Calculated properties

## second transition state in the aqueous cleavage of the Ge-O bond of Ge(OH)F2-OSiH3 (a cluster model of SiGe's oxide) by HF, 3 further explicit waters, etchant at 1 mol/L, associative path; at this point: Ge-O forms and H transfer
ωB97M-V/SMD//B3LYP-D4 results
Ge-O Wiberg bond order (bond to the leaving group): 0.70
intrinsic atomic orbital charge on the central Ge: 1.85 e
intrinsic atomic orbital charge on the leaving O: -0.99 e
Ge-O Wiberg bond order (forming bond): 0.06

## the third transition state in the aqueous cleavage of the Ge-O bond of Ge(OH)3-OSiH3 (a cluster model of SiGe's oxide) by H3PO4, 2 further explicit waters, etchant at 1 mol/L, associative path; at this point: Ge-O breaks
ωB97M-V/SMD//B3LYP-D4 results
Ge-O Wiberg bond order (bond to the leaving group): 0.17
intrinsic atomic orbital charge on the central Ge: 1.77 e
intrinsic atomic orbital charge on the leaving O: -0.87 e

## second intermediate in the aqueous cleavage of the Ge-O bond of Ge(GeH3)3-OH (a cluster model of germanium) by HF2⁻, 3 further explicit waters, etchant at 1 mol/L, associative path; at this point: adduct
ωB97M-V/SMD//B3LYP-D4 results
Ge-O Wiberg bond order (bond to the leaving group): 0.17
Ge-F Wiberg bond order (new bond): 0.47